Simulation summary

Cs3ScPo3 (No. 12); r2SCAN+rVV10; average Bader volume of Cs: 43.8 Å^3; average Bader volume of Sc: 14.2 Å^3; average Bader volume of Po: 67.5 Å^3
TaPd15Sn4 (No. 123); DFT-r2SCAN; average Bader volume of Ta: 12.8 Å^3; average Bader volume of Pd: 16.1 Å^3; average Bader volume of Sn: 15.7 Å^3
In6Se7 (No. 11); r2SCAN+rVV10; average Bader volume of In: 20.2 Å^3; average Bader volume of Se: 30.5 Å^3
C14H14IN3 (No. 2); r2SCAN+rVV10; average Bader volume of C: 9.9 Å^3; average Bader volume of H: 6.1 Å^3; average Bader volume of N: 12.7 Å^3; average Bader volume of I: 55.6 Å^3
NaSbO2F2 (P21/c); DFT-r2SCAN; average Bader volume of Na: 8.1 Å^3; average Bader volume of Sb: 8.7 Å^3; average Bader volume of O: 14.5 Å^3; average Bader volume of F: 15.0 Å^3
BaRh6SiSb3 (No. 187); DFT-r2SCAN; average Bader volume of Ba: 22.2 Å^3; average Bader volume of Rh: 17.5 Å^3; average Bader volume of Si: 10.5 Å^3; average Bader volume of Sb: 19.4 Å^3
Sc3Ir2Pt (No. 123); DFT-r2SCAN; average Bader volume of Sc: 9.7 Å^3; average Bader volume of Ir: 24.2 Å^3; average Bader volume of Pt: 24.3 Å^3
Tl2PbTcBr8 (P2/m); r2SCAN+rVV10; average Bader volume of Tl: 32.5 Å^3; average Bader volume of Pb: 26.3 Å^3; average Bader volume of Tc: 13.9 Å^3; average Bader volume of Br: 37.2 Å^3
VMo2Rh3 (No. 65); DFT-r2SCAN; average Bader volume of V: 9.8 Å^3; average Bader volume of Mo: 13.5 Å^3; average Bader volume of Rh: 16.0 Å^3
Dy7Ir2Te2 (No. 44); DFT-r2SCAN; average Bader volume of Dy: 20.6 Å^3; average Bader volume of Ir: 36.3 Å^3; average Bader volume of Te: 37.8 Å^3
Ba5Bi3Cl (I4/mcm); r2SCAN+rVV10; average Bader volume of Ba: 32.4 Å^3; average Bader volume of Bi: 62.4 Å^3; average Bader volume of Cl: 32.6 Å^3
YAsS4 (No. 2); r2SCAN+rVV10; average Bader volume of Y: 14.7 Å^3; average Bader volume of As: 14.0 Å^3; average Bader volume of S: 29.6 Å^3
Ca3Pd2Au2Ge4 (No. 71); DFT-r2SCAN; average Bader volume of Ca: 14.2 Å^3; average Bader volume of Pd: 20.6 Å^3; average Bader volume of Au: 30.1 Å^3; average Bader volume of Ge: 21.7 Å^3
YbAl2Ge2 (No. 164); DFT-r2SCAN; average Bader volume of Yb: 16.8 Å^3; average Bader volume of Al: 9.0 Å^3; average Bader volume of Ge: 34.6 Å^3
vanadyl arsenate (No. 62); DFT-r2SCAN; average Bader volume of V: 6.6 Å^3; average Bader volume of As: 7.6 Å^3; average Bader volume of O: 15.3 Å^3
BaCu2Sn (P63/mmc); DFT-r2SCAN; average Bader volume of Ba: 30.7 Å^3; average Bader volume of Cu: 19.0 Å^3; average Bader volume of Sn: 30.8 Å^3
Ba5Mo2N7 (No. 2); DFT-r2SCAN; average Bader volume of Ba: 26.1 Å^3; average Bader volume of Mo: 12.5 Å^3; average Bader volume of N: 18.6 Å^3
IrCu4Zn (No. 65); DFT-r2SCAN; average Bader volume of Ir: 18.0 Å^3; average Bader volume of Cu: 11.3 Å^3; average Bader volume of Zn: 10.5 Å^3
Zr2CrPd (P4/mmm); DFT-r2SCAN; average Bader volume of Zr: 15.8 Å^3; average Bader volume of Cr: 18.8 Å^3; average Bader volume of Pd: 22.3 Å^3
HfVN (P4/nmm); DFT-r2SCAN; average Bader volume of Hf: 11.8 Å^3; average Bader volume of V: 13.8 Å^3; average Bader volume of N: 11.6 Å^3
khibinskite (K2ZrSi2O7); DFT-r2SCAN; average Bader volume of K: 19.2 Å^3; average Bader volume of Zr: 10.0 Å^3; average Bader volume of Si: 2.8 Å^3; average Bader volume of O: 16.4 Å^3
Sc8RhIn3 (P63mc); DFT-r2SCAN; average Bader volume of Sc: 13.8 Å^3; average Bader volume of Rh: 38.3 Å^3; average Bader volume of In: 40.1 Å^3
KPbGaF6 (No. 149); DFT-r2SCAN; average Bader volume of K: 21.2 Å^3; average Bader volume of Pb: 23.5 Å^3; average Bader volume of Ga: 6.5 Å^3; average Bader volume of F: 17.0 Å^3
Fe13O15 (No. 2); r2SCAN+U; average Bader volume of Fe: 8.8 Å^3; average Bader volume of O: 12.1 Å^3
Rb2NaHgF6 (No. 139); DFT-r2SCAN; average Bader volume of Rb: 25.6 Å^3; average Bader volume of Na: 7.5 Å^3; average Bader volume of Hg: 15.1 Å^3; average Bader volume of F: 15.9 Å^3
Ca3Pa2ZrN6 (C2/m); DFT-r2SCAN; average Bader volume of Ca: 12.4 Å^3; average Bader volume of Pa: 17.0 Å^3; average Bader volume of Zr: 12.3 Å^3; average Bader volume of N: 15.4 Å^3
ZrMnGa (No. 38); DFT-r2SCAN; average Bader volume of Zr: 16.5 Å^3; average Bader volume of Mn: 15.8 Å^3; average Bader volume of Ga: 18.6 Å^3
CeTh3Bi4 (Cmmm); r2SCAN+rVV10; average Bader volume of Ce: 24.0 Å^3; average Bader volume of Th: 26.8 Å^3; average Bader volume of Bi: 41.9 Å^3
LiNpO2(AsO4) (No. 2); r2SCAN+U; average Bader volume of Li: 3.4 Å^3; average Bader volume of Np: 14.9 Å^3; average Bader volume of As: 7.7 Å^3; average Bader volume of O: 16.8 Å^3
HfV2Al4 (No. 139); DFT-r2SCAN; average Bader volume of Hf: 16.5 Å^3; average Bader volume of V: 13.4 Å^3; average Bader volume of Al: 16.8 Å^3
TaWS4 (No. 38); r2SCAN+rVV10; average Bader volume of Ta: 12.1 Å^3; average Bader volume of W: 13.3 Å^3; average Bader volume of S: 22.1 Å^3
Zr2CuAg (Pmma); DFT-r2SCAN; average Bader volume of Zr: 17.9 Å^3; average Bader volume of Cu: 17.6 Å^3; average Bader volume of Ag: 20.4 Å^3